Simulation summary

YNiO(PO4) (space group P-1)
functional: r2SCAN+U+rVV10
net moment: 0.00 μB/atom

RhNb2O7 (space group P21/c, #14)
functional: r2SCAN+rVV10
remark: the magnetic order is undecided
largest atomic moment: 0.41 μB
magnetisation: 0.09 T
size of the spin polarisation at Fermi level: 17 %
lead of parallel spins over the best other order: 0.0 meV per magnetic atom

Co3Al2 (space group I4/mmm)
functional: PBEsol
energy of formation: -0.41 eV/atom

W2Mo2Fe3 (space group P6/mmm, #191)
functional: r²SCAN
energy of formation: 0.13 eV/atom

NiPd2Cd (space group P4/mmm, #123)
functional: PBEsol
volume: 14.5 Å³/atom

Ca3Pm3TlGeN2 (space group R-3m)
functional: r2SCAN+rVV10
energy of formation: -1.03 eV/atom

Ba2AsN3 (space group Cmcm, #63)
functional: r²SCAN
net moment: 0.00 μB/atom

VNi3P3 (space group C2/m, #12)
functional: r2SCAN+rVV10
volume: 12.3 Å³/atom